First-principles data

Q: What does LAK on r2SCAN geometries give for an In atom (bonded to 5 O; to 6 O without the defect; 2.56 Å from the defect) at an O vacancy (charge +2; the missing O was bonded to 4 In; nearest metals In at 2.0 Å, In at 2.3 Å, In at 2.5 Å, In at 2.6 Å and In at 3.1 Å) in a-InGaZnO (In:Ga:Zn = 4:1:1) (remark: such values missed their lab check, which had only other elements; a learned potential made the glass; includes a lasting rearrangement of the glass)?
A: The quadrupole coupling C_Q of ¹¹⁵In is 270 MHz.

Q: What does RPBE on r2SCAN geometries give for the recoil ejection of OH from the surface of initially bare α-quartz SiO2(0001), closed by siloxane bridges, then modified (added HCl: 3.5 per nm²) (kick along the outward normal to the group OH as a whole, which has 1 O-Si bond to the surface and whose O lies 0.72 Å below the highest atom, 1.44 nm² cell at 0 K) (remark: not checked against measurements)?
A: The frozen-atom removal energy (to take neutral OH far away with every atom frozen) is 5.56 eV.

Task: estimate the HISS result for O vacancy near the amorphous Al2O3/amorphous SiO2 interface (in the amorphous Al2O3, 1.2 Å away from interface 2) (remark: one site in one model; the glass itself may hold the carrier; the same calculation in HSE06 missed its lab check).
Answer: transition level above valence band of amorphous Al2O3 (-1/-2) 6.24 eV

Task: estimate the r2SCAN-D4/SMD//B3LYP-D4 with 12 explicit outer waters result for the aqueous ionization of [Ru(C2HO4)(H2O)5]⁺ to [Ru(C2O4)(H2O)4] and H⁺ accompanied by H2O loss (ligand, in any protonation state: oxalate) (remark: the same calculation in ωB97M-V/SMD missed its lab check; the method's mean absolute error on like measurements is 2.6 log units).
Answer: pKa at 25 °C 0.4

Task: estimate the r2SCAN ΔSCF result for the Si(C)-Mg(C) associate in C (Fd-3m, no. 227) (charge 0, atom: Mg with 9 C at 1.82 to 2.11 Å and 1 Si at 2.20 Å, part of the defect) (remark: such values missed their lab check, which had only other elements; one k-point can split like atoms by about 0.3 eV; the frozen core may make Mg's shifts 10 to 20% too large).
Answer: core-level Mg 2p binding-energy shift (relative to Mg on C's site at charge -2) 4.77 eV, initial-state part of the Mg 2p shift (relative to Mg on C's site at charge -2) 4.67 eV and final-state (screening) part of the Mg 2p shift (relative to Mg on C's site at charge -2) 0.10 eV

Q: What does r2SCAN meta-GGA give for vanadium at the coincidence-lattice interface of copper (111) with the tantalum-terminated (0001) face of WC-type TaN (areal solute density 1/0.66 nm⁻², commensurate 4:3 surface cells, θ = 30°, ε(TaN) = -0.6%, -0.6%) (remark: not checked against measurements; an idealized interface, with no sites tried inside the TaN; the host has moments that may be an artifact; the conductor would break within itself first)?
A: The free-surface segregation energy from a substitutional site in bulk Cu (negative if bound) (solute on the TaN fracture surface) is -0.62 eV.

Task: estimate the PBEsol on HSE06 geometries result for the Cu(i)-Sn(Hf) associate in monoclinic HfO2 (charge 0, spin 1/2, about C1 symmetry, nucleus: Sn with 5 O at 2.03 to 2.21 Å and 1 Cu at 2.45 Å, part of the defect and with the most spin) (remark: this charge is never the stable one).
Answer: net spin on the atom (in its Voronoi cell) 0.299 electrons

Q: What does r2SCAN+rVV10 give for the reaction Ti-O + H2S → Ti-SH + H-O of one molecule with one Ti-O bond in a-TiO2 (lowest value found among bonds of this type) (remark: this method missed its lab check on reaction energies; a learned potential made the glass; the search is unsure in glasses with a metal; the attacked bond doesn't fully break; includes a lasting rearrangement of the glass)?
A: The reaction energy (from the free gas and the empty glass, negative if favourable) is -0.11 eV.

Task: estimate the HSE06 hybrid DFT result for the Vac(B)-C(As) associate in cubic BAs (lowest-energy structure taken separately for each charge) (remark: the spin is unsure; not checked against measurements).
Answer: lowest principal value of the elastic dipole (positive if it expands the crystal) (charge -1, Fermi level at the valence band top) -16.5 eV, middle principal value of the elastic dipole (positive if it expands the crystal) (charge -1, Fermi level at the valence band top) -16.5 eV and highest principal value of the elastic dipole (positive if it expands the crystal) (charge -1, Fermi level at the valence band top) -0.3 eV

Q: What does PBEsol on rescaled r2SCAN geometries give for one F atom captured by the Mo monovacancy in MoSi2 (I4/mmm, no. 139) (F uptake from HF with H2 evolution, at a site bordered by 1 Si, counting the cost of creating the vacancy by moving one Mo to its elemental phase) (remark: not checked against measurements; vacancy energies converge slowly with the cell's size in this crystal)?
A: The solution energy (without zero-point energy) is 4.92 eV and the solution energy (with zero-point energy from r2SCAN) is 4.87 eV.

Q: What does HSE06 hybrid DFT give for the Ti(Si)-Si(N) associate in β-Si3N4 (P63/m, no. 176) (charge 0, spin 1/2, on the N site with 3 Si at a mean 1.73 Å, about Cs symmetry, nucleus: Si with 4 N at 1.71 to 1.75 Å, 3.48 Å from the atom with the most spin, mean of 2 alike) (remark: the isotropic part lacks core polarization)?
A: The isotropic ²⁹Si hyperfine coupling a is -12.6 MHz and the axial ²⁹Si hyperfine coupling b (A∥ = a + 2b) is -0.86 MHz.

Q: What does DD-PBE0 on HSE06 geometries give for the H(i)-W(Hf) associate in ordered Hf0.5Zr0.5O2 (Pc, no. 7) (polar orthorhombic phase, Hf and Zr in alternate (001) planes, charge +1, spin 1, about C1 symmetry, nucleus: O with 1 H at 0.97 Å, 1 W at 2.13 Å, 1 Hf at 2.27 Å and 1 Zr at 2.36 Å, 2.13 Å from the atom with the most spin)?
A: The isotropic ¹⁷O hyperfine coupling a is 2.67 MHz, the axial ¹⁷O hyperfine coupling b (A∥ = a + 2b) is 1.21 MHz, the quadrupole coupling eQVzz/h of ¹⁷O is -5.68 MHz and the net spin on the atom (in its Voronoi cell) is 0.046 electrons.

Q: What does HSE06 on r2SCAN geometries give for phosphorus on the silicon sublattice at the Si-core 90° Shockley partial dislocation in SiC (F-43m, no. 216) (Burgers vector 1/6⟨112⟩, line along ⟨110⟩, glide plane (111), core structure: glide set, with the double-period reconstruction, one defect per 12.3 Å of line) (remark: not checked against measurements)?
A: The most stable charge state (at the core, Fermi level at mid-gap) is 1 e and the most stable charge state (in the bulk, Fermi level at mid-gap) is 1 e.

Q: What does r2SCAN meta-GGA give for an O atom (bonded to 1 Ga and 2 Zn; to 1 In, 1 Ga and 2 Zn without the defect; 3.08 Å from the defect) at an O vacancy (charge 0; the missing O was bonded to 1 In, 1 Ga and 1 Zn; nearest metals Ga at 1.7 Å, In at 1.8 Å, Zn at 1.9 Å, Ga at 3.7 Å and In at 4.0 Å) in a-InGaZnO (In:Ga:Zn = 1:2:1) (remark: not checked against measurements; a learned potential made the glass; with the core hole its sign may differ)?
A: The initial-state O 1s binding-energy shift (relative to its element's mean in the defect-free film) is -0.50 eV and the initial-state O 1s binding-energy shift (relative to the same atom without the defect) is -0.18 eV.

Q: What does r2SCAN ΔSCF on r2SCAN+rVV10 geometries give for a surface Ir atom (bonded to 9 Ir, and to Nb of the adsorbate; level with the adsorbate-free surface's top heavy atom) beside intact adsorbed NbCl5 on bare Ir(111) (coverage 0.98 per nm²) (remark: its lab check passed, but had no case like this)?
A: The core-level Ir 4f7/2 binding energy (from the Fermi level, calibrated to one measured line) is 60.52 eV, the core-level Ir 4f7/2 binding-energy shift (relative to the substrate's own line) is -0.28 eV, the initial-state part of the Ir 4f7/2 shift (relative to the substrate's own line) is -0.48 eV and the final-state (screening) part of the Ir 4f7/2 shift (relative to the substrate's own line) is 0.20 eV.

Task: estimate the DD-RSH-CAM result for interstitial As in ZnTe (F-43m).
Answer: distance from the As atom to its nearest neighbour, Zn (charge +3) 2.82 Å, distance from the As atom to its nearest neighbour, Zn (charge +1) 2.35 Å and distance from the As atom to its nearest neighbour, Zn (charge -1) 2.33 Å